DFT results

- alpha-Sb2Te3, +2.4% shear strain between [11-20] and [0001]: HSEsol theoretical band gap 0.38 eV; vs measured: unstrained Sb2Te3 (rhombohedral, R-3m): band gap = 0.3 eV
- NaIrSe2 (space group R-3m): HSE06 lattice constant a 3.793 Å, lattice constant c 19.74 Å, density 7.557 g/cm³, mean distance to the nearest neighbour 2.635 Å, mean distance from Se to its 3 nearest neighbours 2.510 Å
- Ti5Si (space group R32): HSE06 lowest optical phonon at the zone centre (negative if imaginary) 131.7 cm⁻¹
- Y3Au3Ag3Al2Ga (space group Imm2), +2.4% uniaxial strain along [001]: PBEsol volume 19.1 Å³ per atom
- CsAlTe2 (space group C2), on the lattice of CsGaTe2: r2SCAN theoretical smallest direct gap 2.796 eV
- FeNi3S4 (space group P-43m): r2SCAN (remark: doubtful) density 4.377 g/cm³, mean distance to the nearest neighbour 2.192 Å, lattice constant a 5.151 Å, mean distance from the Fe site to its 4 nearest neighbours 2.179 Å
- D022 VAl3 (space group I4/mmm): vdW-DF-cx volume 14.6 Å³ per atom
- Zr3Ru2NiGa3 (space group P-62m): PET-OMat-S (machine-learned potential) (remark: without LO-TO splitting) highest zone-center phonon 224 cm⁻¹